{"formula": "PH3 adsorbed on Al/Co-terminated CoAl(110)", "xc": "detailed balance with unit sticking on RPBE//rev-vdW-DF2", "remark": "the same calculation in rev-vdW-DF2 missed its lab check on binding energies", "common logarithm of the desorption rate coefficient k_des in s⁻¹ at 200 °C": 4.3, "common logarithm of the desorption rate coefficient k_des in s⁻¹ at 300 °C": 6.2, "common logarithm of the desorption rate coefficient k_des in s⁻¹ at 400 °C": 7.5}
{"formula": "gaseous LaCl2(NH2)", "xc": "PBE0-D3(BJ)", "La-Cl internuclear separation (center-ligand) [angstrom]": 2.612, "La-N internuclear separation (center-ligand) [angstrom]": 2.211, "IAO atomic charge at the La centre [e]": 1.22, "q_Bader(La), central atom [e]": 2.10}
{"formula": "amorphous InGaZnO4 (cooled at 270 K/ps)", "case": "O atom (bonded to 3 In; 4.00 Å from the defect) at an O vacancy (charge +2; the missing O was bonded to 1 In, 1 Ga and 2 Zn; nearest metals Ga at 2.2 Å, In at 2.4 Å, Zn at 2.7 Å, Zn at 2.9 Å and Ga at 3.3 Å)", "xc": "DFT (r2SCAN)", "remark": "not checked against measurements; a learned potential made the glass; without the cell's charged background, about 0.2 eV higher per unit of positive charge; with the core hole its sign may differ", "O 1s binding energy shift without final-state effects, relative to the O average in the defect-free film [eV]": -0.64, "O 1s binding energy shift without final-state effects, relative to the same atom in the absence of the defect [eV]": -0.12}
{"formula": "GaAs(100)-(2×2), ending in As dimers with one H each", "case": "etch step *AsH + HBr(g) → Br (on 2 Ga) + *AsH-H (HBr splitting its H-Br bond), 1.28 nm² cell", "xc": "transition-state theory on HSE06-D3(BJ)//r2SCAN+rVV10", "remark": "not checked against measurements", "log10 of the rate in s⁻¹ at which a free site reacts over the barrier with the gas at 1 Torr, 25 °C": -3.0, "log10 of the rate in s⁻¹ at which a free site reacts over the barrier with the gas at 1 Torr, 250 °C": -0.4, "log10 of the rate in s⁻¹ at which a free site reacts over the barrier with the gas at 1 Torr, 600 °C": 1.1, "log10 k (k in s⁻¹) at 25 °C, starting from the adsorbed state": -0.6, "log10 k (k in s⁻¹) at 250 °C, starting from the adsorbed state": 5.1, "log10 k (k in s⁻¹) at 600 °C, starting from the adsorbed state": 8.2}
{"formula": "Cl-substituted a-Al2O3 (initially bare, 7.2 O nm⁻² replaced, 2 Cl for each)", "case": "1.11 nm² cell", "xc": "r2SCAN+rVV10", "remark": "a rebuilt layer, which a real surface needn't reach; one patch of a glass that a learned potential made", "mean Bader charge of added Cl bonded to 2 Al [e]": -0.83, "average Cl–Al bond length of added Cl bonded to 2 Al [angstrom]": 2.322}
{"formula": "amorphous In-Ga-Zn oxide (In:Ga:Zn = 1:3:2)", "case": "Zn atom (bonded to 4 O; 3.89 Å from the defect) at an O vacancy holding one H (charge -1; as H on metal; the missing O was bonded to 1 In, 1 Ga and 1 Zn; nearest metals Zn at 1.5 Å, Ga at 1.6 Å, In at 2.4 Å, Ga at 3.1 Å and Zn at 3.3 Å)", "xc": "LAK on r2SCAN geometries", "remark": "such values missed their lab check; a learned potential made the glass; the structure isn't a minimum in HSE06; metals trap two of the electrons, and in HSE06 such forms are almost never as stable as charge +1", "⁶⁷Zn quadrupole coupling constant (C_Q) [MHz]": 20.5}
{"formula": "gas-phase ion-pair formation e⁻ + Ir(allyl) → Ir⁻ + allyl⁺ + e⁻", "xc": "ωB97M-V//ωB97X-D3(BJ)", "remark": "not checked against measurements; includes a large, rough spin-orbit shift", "minimum energy thermochemically required for the reaction at 0 K [eV]": 9.53}
{"formula": "CoSi", "sg": "P213", "case": "(210) surface, outer planes as cut: Co/Si/Si/Co at depths of 0.0/0.1/0.2/0.3 Å", "xc": "optB88-vdW//rev-vdW-DF2", "remark": "not checked against measurements", "electron work function [eV]": 4.8, "experiment": "CoSi (P213): work function = 4.87 eV (polycrystal)"}